We ran PBEsol on the (11-20) surface of CdSnAs2 (R-3m) (4.0 Å thick layer) and found that its surface energy is 0.41 J/m2.
We ran PBE on NiPdPt2Co4O8 (C2/m) and found that its volume is 10.3 Å³/atom.
We ran PBE on V(P)⁰ (next to 6 Nb) in TaNb2P3 (P-6m2) (periodic cell with 24 atoms) and found that its mean outward shift of the defect site's first shell of neighbours is 0.013 Å and its largest shift of a host atom is 0.045 Å.
When the (010) surface of PdNiSi2 (P2_1/m) (6.8 Å thick layer) is calculated with PBEsol, the mean distance to the nearest neighbour is 2.272 Å, the distance between the film's outermost nuclei is 4.960 Å and the shortest distance between two atoms is 2.199 Å.